DFT results

With hybrid DFT (HSE06), we obtain for orthorhombic gold diantimonide (No. 58) (remark: without LO-TO splitting) a top optical phonon of 164 cm-1.
Calculations on trigonal Ti2TaW2N5 (No. 156) with MACE-MPA-0 (machine-learned potential) (remark: without LO-TO splitting) yield a top optical phonon of 546 cm-1.
Calculations on C40 tantalum digermanide (+1.5% shear deformation between [0001] and [1-100]) with DFT-PBEsol (remark: without LO-TO splitting) yield a top optical phonon of 251 cm-1.
Calculations on rhombohedral ZnAl4Sb4S (No. 160) (+1.12% shear deformation between [0001] and [1-100]) with hybrid DFT (HSE06) (remark: without LO-TO splitting) yield a top optical phonon of 441 cm-1.
With rVV10, we obtain for tetragonal zirconium monotelluride (No. 129) ((001)-plane biaxial strain: +2.4%, cell clamped out of plane) (remark: without LO-TO splitting) a top optical phonon of 184 cm-1.
Calculations on Heusler ScCu2In (No. 225) with DFT-PBEsol (remark: without LO-TO splitting) yield a top optical phonon of 237 cm-1.
Calculations on As2S3 (Pmn21) with r2SCAN+D3(BJ) (remark: without LO-TO splitting) yield a top optical phonon of 395 cm-1.
Calculations on La2Mn2O3Te2 (I4/mmm) (-2.4% biaxial strain in the (100) plane, other dimensions held) with DFT-PBEsol (remark: without LO-TO splitting) yield a top optical phonon of 437 cm-1.
Calculations on monoclinic ThSe2Cl2 (No. 12) (ε_biax = +1.5% in the (001) plane) with HSE06+D3(BJ) (remark: without LO-TO splitting) yield a top optical phonon of 302 cm-1.
Calculations on monoclinic Au2AgPdIn2 (No. 5) with DFT (r2SCAN) (remark: doubtful: the cells may differ in a second way, such as a distortion that only some of them made, so their differences needn't come from the stated change; without LO-TO splitting) yield a top optical phonon of 155 cm-1.
Calculations on MgY3O (Pm-3m) with DFT-PBEsol (remark: without LO-TO splitting) yield a top optical phonon of 372 cm-1.
Calculations on orthorhombic InSnSb2 (No. 65) (keeping the AuSnSb2 lattice) with PET-MAD-S 1.6 (machine-learned potential) (remark: without LO-TO splitting) yield a top optical phonon of 148 cm-1.
Calculations on tetragonal YBiO2I2 (No. 99) ((001)-plane biaxial strain: +3%, cell clamped out of plane) with MACE-MPA-0+D3(BJ) (machine-learned potential) (remark: without LO-TO splitting) yield a top optical phonon of 451 cm-1.
Calculations on hexagonal dinickel boride (No. 194) with hybrid DFT (HSE06) (remark: without LO-TO splitting) yield a top optical phonon of 665 cm-1.
With DFT (LDA), we obtain for tetragonal InSc3Ag2 (No. 123) (remark: without LO-TO splitting) a top optical phonon of 226 cm-1.
Calculations on Cu2InAlS2Se2 (P1) with DFT-PBEsol (remark: without LO-TO splitting) yield a top optical phonon of 413 cm-1.